Computed values

When VCu3O6 (Cmc2_1) is calculated with r²SCAN, the density is 4.50 g/cm³, the energy above competing phases is 64 meV/atom and the cohesive energy is 4.63 eV/atom.
When Rh2NiHf (P4/mmm) is calculated with r²SCAN, the density is 12.86 g/cm³, the energy above competing phases is 2 meV/atom, the cohesive energy is 6.18 eV/atom and the states at Fermi level is 0.75 per eV per atom.
We ran r²SCAN on Ir2MoTi3 (P-3m1) and found that its density is 11.57 g/cm³, its energy above competing phases is -57 meV/atom, its cohesive energy is 6.51 eV/atom and its states at Fermi level is 0.19 per eV per atom.
We ran r²SCAN on Ta3NbCo2 (Fmm2) and found that its density is 13.62 g/cm³, its energy above competing phases is 1 meV/atom, its cohesive energy is 6.78 eV/atom and its states at Fermi level is 0.80 per eV per atom.
We ran r²SCAN on Ni2ErB (Pnma) and found that its density is 9.92 g/cm³, its energy above competing phases is 142 meV/atom and its states at Fermi level is 0.65 per eV per atom.
When CuNi23Co8 (P4/mmm) is calculated with r²SCAN, the density is 9.15 g/cm³, the energy above competing phases is 38 meV/atom, the cohesive energy is 4.62 eV/atom and the states at Fermi level is 1.18 per eV per atom.
We ran r²SCAN on C15 Al2Sr and found that its density is 3.34 g/cm³, its energy above competing phases is 15 meV/atom, its cohesive energy is 3.28 eV/atom and its states at Fermi level is 0.44 per eV per atom. Experiment gives Al2Sr (orthorhombic, Imma) a density of 3.12 g/cm³.
We ran r²SCAN on Co14FeGe (P4/mmm) and found that its density is 8.95 g/cm³, its energy above competing phases is 67 meV/atom, its cohesive energy is 4.65 eV/atom and its states at Fermi level is 0.67 per eV per atom.